{"compound": "tetragonal CsScPb", "space_group": "P4/nmm, No. 129", "method": "DFT-r2SCAN", "net moment [μB/atom]": 0.00}
{"compound": "orthorhombic CdSeO4 (cadmium selenate)", "space_group": "Pmn21, No. 31", "method": "DFT-r2SCAN", "volume [Å³/atom]": 13.5}
{"compound": "rhombohedral CuIrO2", "space_group": "R-3m, No. 166", "method": "DFT-r2SCAN", "energy of formation [eV/atom]": -0.56}
{"compound": "cubic ScCu2Al", "space_group": "Fm-3m, No. 225", "method": "isotropic Eliashberg theory in r2SCAN", "superconducting temperature by isotropic Eliashberg theory in r2SCAN [K]": 0.0}
{"compound": "Ta3Re3Si2B", "space_group": "P-62m", "method": "DFT-r2SCAN", "net moment [μB/atom]": 0.00}
{"compound": "orthorhombic Na4CuAuSb2", "space_group": "Pnnm, No. 58", "method": "DFT-HSE06", "calculated least direct gap [eV]": 0.91}
{"compound": "cubic NaRhH3", "space_group": "Pm-3m, No. 221", "method": "DFT-PBEsol", "phonon-limited resistivity at 300 K along the best direction [μΩ cm]": 1.50, "ratio of the highest to the lowest resistivity by direction": 1.00, "phonon-limited resistivity at 77 K by Ziman's formula [μΩ cm]": 0.08, "rise of the phonon-limited resistivity with temperature at 300 K [% per K]": 0.717, "Drude lifetime of the electrons at 300 K [fs]": 81.9, "plasma energy in PBEsol [eV]": 6.30}
{"compound": "Na2LiCrF6", "space_group": "Fm-3m", "method": "harmonic phonons (r2SCAN+U, with PBE+U's Born charges)", "lowest optical phonon at Γ (negative if imaginary) by r2SCAN+U [cm⁻¹]": -128, "highest phonon at Γ without the LO shift by r2SCAN+U [cm⁻¹]": 603, "lowest phonon among the waves that double the cell (negative if imaginary) by r2SCAN+U [cm⁻¹]": -127, "most imaginary phonon (negative, or 0 if there is none) by r2SCAN+U [cm⁻¹]": -128, "top of the phonon spectrum by r2SCAN+U [cm⁻¹]": 663}
{"compound": "trigonal Ga3Si2HSe3", "space_group": "P-3m1, No. 164", "method": "r2SCAN+rVV10", "net moment [μB/atom]": 0.00}
{"compound": "tetragonal Cs3PdH4F", "space_group": "P4/mmm, No. 123", "method": "the Bethe-Salpeter equation (on r2SCAN's bands)", "binding energy of the lowest singlet exciton by the Bethe-Salpeter equation [eV]": 0.713, "height of the first bright exciton above the lowest singlet [meV]": 0.000, "total oscillator strength of the first bright exciton [per nm³]": 1.10, "best-polarised oscillator strength of the first bright exciton [per nm³]": 3.3, "height of the lowest singlet exciton above the lowest triplet [meV]": 664.1}
{"compound": "MgIn2Se4", "space_group": "R-3m", "method": "DFT-r2SCAN", "density [g/cm³]": 4.84, "energy above competing phases [meV/atom]": -16, "cohesive energy [eV/atom]": 3.31}
{"compound": "orthorhombic CrOBr2", "space_group": "Immm, No. 71", "method": "r2SCAN+rVV10", "net moment [μB/atom]": 0.00}
{"compound": "Ti4Nb2O13", "space_group": "C2/c", "method": "an independent-particle absorption spectrum (r2SCAN, shifted to HSE06's gap)", "birefringence at 589 nm": 0.109, "refractive index at 589 nm": 2.48, "calculated height of the onset of absorption above the band gap [eV]": 0.38}
{"compound": "cubic LiPtSb", "space_group": "F-43m, No. 216", "method": "r2SCAN+rVV10", "net moment [μB/atom]": 0.00}
{"compound": "rhombohedral Na2HfWO6", "space_group": "R-3, No. 148", "method": "DFT-HSE06", "calculated band gap [eV]": 3.90}
{"compound": "orthorhombic Pt9Si", "space_group": "Cmmm, No. 65", "method": "DFT-r2SCAN", "energy of formation [eV/atom]": -0.17}
{"compound": "tetragonal Sr2H2IBr", "space_group": "P4mm, No. 99", "method": "r2SCAN+rVV10", "largest coupling of a longitudinal thickness vibration [%]": 0.2, "largest longitudinal piezoelectric strain coefficient [pC/N]": 3.6, "largest longitudinal piezoelectric stress coefficient [C/m²]": 0.10, "largest transverse coefficient e31,f of a clamped film [C/m²]": 0.15, "largest longitudinal piezoelectric voltage coefficient [mV m/N]": 41.5, "largest harvesting figure e31,f²/ε [GPa]": 0.3}
{"compound": "h-gallium telluride", "experiment": "GaTe (C2/m): electronic permittivity 6.2", "method": "DFT-r2SCAN", "electronic permittivity": 8.43}
{"compound": "cubic Y4PtZn3", "space_group": "Im-3m, No. 229", "method": "DFT-r2SCAN", "energy of formation [eV/atom]": -0.62}
{"compound": "hexagonal La2In2I", "space_group": "P63/mmc, No. 194", "method": "isotropic Eliashberg theory in PBEsol", "superconducting temperature by isotropic Eliashberg theory [K]": 0.0}
{"compound": "rhombohedral MgPdF6", "space_group": "R-3, No. 148", "method": "DD-r2SCANH with spin-orbit coupling", "excess of the least direct gap over the band gap by DD-r2SCANH [eV]": 0.00}
{"compound": "cubic Li3CrF6", "space_group": "Fm-3m, No. 225", "method": "r2SCAN+U", "density [g/cm³]": 2.82}
{"compound": "orthorhombic Lu2FeN3", "space_group": "Immm, No. 71", "system": "transition: Néel", "method": "r2SCAN fit to orders, mean field", "mean-field Néel temperature by the fit to orders [K]": 1093}
{"compound": "tetragonal LuOI (lutetium oxyiodide)", "space_group": "P4/nmm, No. 129", "method": "HSE06+D3", "calculated band gap [eV]": 4.21}